DFT results

| Compound | Case | Method | Remark | Result |
|---|---|---|---|---|
| the reactant complex of the gas-phase abstraction Ni(tmeda)Cl2 + OH → Ni(CH3N(CH3)CH2CHN(CH3)CH3)Cl2 + H2O | doublet; tmeda: tetramethylethylenediamine | r2SCAN-D4//ωB97X-D3(BJ) | not checked against measurements; spin-contaminated | enthalpy relative to the separated reactants at 298 K -159.8 kJ mol⁻¹ |
| low-density amorphous InGaZnO$_4$ (5.53 g/cm³) | O atom (bonded to 1 In, 1 Ga and 1 Zn at 1.84 to 2.07 Å), defect-free, quenched sample 2 | LAK on r2SCAN geometries | such values missed their lab check; a learned potential made the glass | C_Q(¹⁷O) 3.86 MHz |
| reaction AlCpI2* → AlCpI* + I* on Al-terminated θ-CuAl2(001) | - | harmonic transition-state theory on optB88-vdW//rev-vdW-DF2 | the same calculation in rev-vdW-DF2 missed its lab check on barriers; an adsorbate has partly split | log10 of the forward rate coefficient in s⁻¹ at 200 °C 10.2; log10 of the forward rate coefficient in s⁻¹ at 300 °C 10.5; log10 of the forward rate coefficient in s⁻¹ at 400 °C 10.8 |
| an isolated pair of neutral Ga and Y atoms | lowest electronic state found, spin-unrestricted | scalar-relativistic ωB97M-V | unlike r2SCAN's | N$_α$ − N$_β$ at R = 0.9 Å 0.00; N$_α$ − N$_β$ at R = 2.2 Å 2 |
| neutral Cr atom interacting with a neutral Sn atom in vacuum | lowest electronic state found, relative to the separate atoms | scalar-relativistic LDA | not checked against measurements | pair potential V(r) at r = 0.7 Å 598.1 eV; pair potential V(r) at r = 0.8 Å 364.6 eV; pair potential V(r) at r = 0.9 Å 235.1 eV; pair potential V(r) at r = 1 Å 155.5 eV; pair potential V(r) at r = 1.1 Å 102.3 eV; pair potential V(r) at r = 1.2 Å 67.20 eV |
| In-As scission by HOAc (aqueous, InAs modeled as the cluster In(OH)$_2$(H$_2$O)-AsH$_2$) | 3 further explicit waters, etchant at 1 mol/L, a path on which the metal first binds the new group | ωB97M-V/SMD//B3LYP-D4 | this method missed its lab check; the metal has fewer neighbors than in many solids, so may react far more easily than its film; the metal may hold too few waters; ωB97M-V's barriers on metals are below measured ones | gas-phase electronic term ΔE‡_gas of the Gibbs energy of activation at 25 °C 136.7 kJ mol⁻¹; ΔΔG‡_solv (continuum model, 25 °C) -17.3 kJ mol⁻¹; vibrational zero-point term in the activation Gibbs energy at T = 25 °C -18.1 kJ mol⁻¹; finite-temperature enthalpy correction to the Gibbs free energy barrier (without ZPVE) at 25 °C -0.3 kJ mol⁻¹; −TΔS‡ at 25 °C -1.8 kJ mol⁻¹ |
| polar Pca2₁ HfO$_2$ containing Sr on 3.12% of cation sites together with compensating O-site vacancies on 1.56% of O sites | (111) film at -2% biaxial strain, one quasi-random Hf31SrO63 cell | LDA | not checked against measurements | lattice parameter a 5.150 Å; b-axis length 4.947 Å; c-axis lattice constant 4.986 Å |
| wurtzite AlN with Mg on 33.3% of the cation sites and V on 16.7% of the cation sites | stress-free, one quasi-random Al24Mg16V8N48 cell | HSE06 | - | piezoelectrically stiffened longitudinal sound velocity along the c axis 8.42 km/s |
| (110) face of bare tungsten | ordered monolayer of the phosphonic acid C12H24F3O3P (R-PO(OH)2 → RPO3H* + ½ H2, R = 12,12,12-trifluorododecyl), 3.54 molecules per nm², 1 per cell | rev-vdW-DF2 | not checked against measurements | energy change per molecule on reaction of the gas with the uncoated surface (negative if energy is released) -3.61 eV; monolayer formation energy per unit area from the uncoated surface and the gas (negative if favourable) -12.8 eV/nm²; substrate work function before coating 5.06 eV |
| diamond cubic elemental silicon | substitutional Be impurity, charge -2, no free-carrier scattering, 1e20 defects/cm³ | PBEsol (partly with r2SCAN force constants) + T-matrix and Boltzmann transport | the same calculation in r2SCAN missed its lab check on dopants that give free carriers | relative reduction in κ$_{ph}$ (300 K) 17 %; additional thermal resistivity at 300 K 1.6 m K/kW |
| reaction cyclo[C(CH2CH3)CH2CH2CHCH]* → EtCpH* + H* on Ru(10-15) | EtCpH: 1-ethylcyclopentadiene | optB88-vdW//rev-vdW-DF2 | not checked against measurements | energy change of the surface reaction, each species adsorbed on its own -0.43 eV |
| gas-phase reaction SiCl4(PMe3) → SiCl4 + PMe3 | - | CCSD(T)//PBE0-D3(BJ) | not checked against measurements | bond dissociation enthalpy (BDE) at 298 K 8.3 kJ mol⁻¹ |
| a free-standing (111) film of 3 cation layers cut from polar orthorhombic (Pca21) HfO2 | polar axis c, bare | one-shot HSE06 on r2SCAN+rVV10 orbitals and geometries | this method missed its lab check; the k-mesh can miss a band edge | ionization energy from the bulk VBM at the positive polar surface 7.58 eV; E$_{vac}$ − E$_{VBM}$(bulk) at the negative polar surface 8.76 eV |
| the aqueous cleavage of the Ti-N bond of Ti(NH2)3-NHTi(NH2)3 (a cluster model of a nitrogen-rich nitride of Ti) by HF with H3O⁺ | 3 further explicit waters, etchant at 1 mol/L, its parts already together, a path on which the metal first binds the new group | PBE0-D3(BJ)/SMD//B3LYP-D4 | this method missed its lab check; includes the metal's uptake of water; the metal may hold too few waters; forms with a further bridge, which can be much lower, were left out | free energy of the pre-reaction complex with respect to the isolated reactants at 25 °C -506.6 kJ mol⁻¹; G$_{rel}$ of the 1st TS (forming Ti–F bond, 25 °C, zero at separated reactants) -479.1 kJ mol⁻¹; free-energy difference at 25 °C (first intermediate, with the bond intact and a non-water entering group attached to the metal, minus separated reactants) -547.8 kJ mol⁻¹; ΔG(TS2, 2 H transfers) vs. separated reactants at 25 °C -441.7 kJ mol⁻¹; G$_{rel}$ of intermediate 2 after coordination of a new non-water ligand to the metal and before bond cleavage (25 °C, reference: separated reactants) -482.0 kJ mol⁻¹; Gibbs free energy of the product complex relative to the separated reactants at 25 °C -582.3 kJ mol⁻¹ |
| gaseous AlMe2(NMe2) | - | PBE0-D3(BJ) | - | μ 0.16 D; HOMO level -6.14 eV; calculated energy difference between the LUMO and the HOMO 5.76 eV; vibrational zero-point energy 402.3 kJ mol⁻¹; S°(298 K) 404 J/(mol K); harmonic wavenumber of the strongest infrared band 2974 cm⁻¹ |
| amorphous multicomponent oxide with In, Ga and Zn cations in a mole ratio of 1:3:2 | Ga atom (bonded to 4 O; 3.13 Å from the defect) at interstitial H (charge -1; as a hydroxyl; nearest metals Zn at 2.4 Å, Zn at 2.5 Å, Zn at 2.8 Å, In at 2.9 Å and Ga at 2.9 Å) | LAK on r2SCAN geometries | such values missed their lab check; a learned potential made the glass; metals trap two of the electrons, and in HSE06 such forms are almost never as stable as charge +1 | ⁷¹Ga quadrupole coupling C_Q (eQV_zz/h) -12.3 MHz |